* amorphous HfO2 surface with an OH density of 6.7 nm⁻², reaction Ru(tmm)(CO)3 → Ru(tmm)(CO)2* + CO (Ru(tmm)(CO)3 = tricarbonyl(trimethylenemethane)ruthenium) at a full inhibitor layer of bis(dimethylamino)dimethylsilane (bound by SiMe2(NMe2)2 + H* → SiC4H12N* + C2H7N; 1.7 per nm²), less one molecule per cell,, 1.19 nm² cell, gas at 10 Pa: transition-state theory on r²SCAN+rVV10 (remark: not checked against measurements; a spectator ligand has slipped on or left its metal; one patch of a glass that a learned potential made; with estimated vibrations) log10 of net reaction events per site per second at 150 °C, disregarding competing reactions -10.2, log10 of net reaction events per site per second at 250 °C, disregarding competing reactions -8.2, log10 of net reaction events per site per second at 350 °C, disregarding competing reactions -6.9
* a-InGaZnO (In:Ga:Zn = 3:1:2), O atom (neighbours Zn at 1.90 Å (which has 4 O), Zn at 2.03 Å (5 O), In at 2.19 Å (5 O), In at 2.29 Å (5 O)), defect-free, quenched sample 1, 1 eV broadening, energy scale calibrated to ZnO's measured peak: r²SCAN with half a core hole (remark: not checked against measurements; a learned potential made the glass) cross section at the 1st of 3 maxima in the O K-edge NEXAFS spectrum 1.14 Mb, O K-edge XAS intensity at the top of peak 2 of 3 (as a cross section) 0.73 Mb, maximum cross-section of the 3rd of 3 peaks in the O K-edge absorption spectrum 0.46 Mb
* wurtzite gallium nitride (space group P63mc), rhodium in an interstitial position, net spin 1 μB at charge +2 and 2 μB at charge +1: DD-r²SCAN (2+/1+) charge transition level above the VBM 1.56 eV, (2+/1+) charge transition level below the CBM 2.13 eV
* Lu,Nb-codoped polar orthorhombic HfO2 (Pca2₁) with 12.5% Lu and 12.5% Nb on the cation sites, stress-free, one quasi-random Hf24Lu4Nb4O64 cell, single domain, axis 1 the long one and 3 along the polarization as counted from fluorite: PBEsol (remark: not checked against measurements) C44 85 GPa, C55 85 GPa, C66 125 GPa
* a-InGaZnO (In:Ga:Zn = 5:1:3), O atom (bonded to 4 In; 3.46 Å from the defect) at interstitial H (charge -1; as a hydroxyl; nearest metals Zn at 2.4 Å, Zn at 2.4 Å, In at 2.7 Å, In at 2.7 Å and Ga at 2.7 Å): r²SCAN (remark: such values missed their lab check; a learned potential made the glass; it may ionize in a larger cell; metals trap two of the electrons, and in HSE06 such forms are almost never as stable as charge +1) oxygen-17 quadrupolar coupling C_Q 2.81 MHz, electric-field-gradient (EFG) asymmetry η 0.72
* the reaction Ni(cyclo[C(CHCH3)CHCHCHCH])* → Ni* + cyclo[C(CHCH3)CHCHCHCH]* on Al/Ni-terminated NiAl(110) precovered with 2.1 I per nm², 0.94 nm² cell: rev-vdW-DF2 (remark: this method missed its lab check on clean surfaces' barriers; only an estimate, as no saddle converged) intrinsic activation energy of the surface step, from the adsorbed reactant 1.63 eV, transition-state energy relative to the separately adsorbed products 0.97 eV, transition-state destabilization relative to the clean surface, both energies referenced to the gas (positive = less stable) 0.19 eV
* neutral Be atom interacting with a neutral Rb atom in vacuum, lowest electronic state found, head-on collision, by centre-of-mass energy: scalar-relativistic PBE0 (remark: not checked against measurements) closest-approach distance at 1 eV 2.348 Å, closest-approach distance at 3 eV 1.919 Å, closest-approach distance at 10 eV 1.420 Å, closest-approach distance at 30 eV 1.101 Å, closest-approach distance at 100 eV 0.786 Å, closest-approach distance at 300 eV 0.538 Å
* aluminum–scandium co-doped tetragonal ZrO2 (P42/nmc), on 3.12% and 3.12% of cation sites respectively, with 1.56% of O sites vacant as compensation, stress-free, one quasi-random Zr30AlScO63 cell: PBEsol (remark: not checked against measurements) ε∞ (mean) 5.50
* a-InGaZnO4 (low density, 4.75 g/cc), 13 O atoms (those within 4 Å of the defect) at an O vacancy (charge 0; the missing O was bonded to 3 In and 1 Ga; nearest metals In at 1.6 Å, In at 2.2 Å, In at 2.5 Å, Ga at 2.6 Å and Zn at 3.4 Å): r²SCAN (remark: not checked against measurements; a learned potential made the glass) mean initial-state O 1s core-level shift (CLS) in binding energy vs. the same atoms without the defect -0.08 eV
* SiH2SiH2* ⟶ 2 SiH2* on tetragonal MoSi2(112) with Si termination: optB88-vdW//rev-vdW-DF2 (remark: the same calculation in rev-vdW-DF2 missed its lab check) intrinsic activation energy of the surface step, from the adsorbed reactant 1.06 eV
* ionizing electron–TaF5(CO) collision in the gas phase that yields the TaF5 cation, a neutral CO fragment and 2 free electrons: r²SCAN-D4//ωB97X-D3(BJ) (remark: not checked against measurements) 0 K thermochemical limit for the reaction 13.73 eV
* the reaction Ru(C2H5)Cp(CO)2* + H* → RuCp(CO)2* + C2H6* on Ru(0001) precovered with 10.1 H per nm², 1.59 nm² cell: optB88-vdW//rev-vdW-DF2 (remark: the same calculation in rev-vdW-DF2 missed its lab check on clean surfaces' barriers; the barrier may be too high, as the path starts above the reactants' lowest state; the search may have missed a lower arrangement of the layer; the clean surface's cell may differ in width) transition-state destabilization relative to the clean surface, both energies referenced to the gas (positive = less stable) 0.39 eV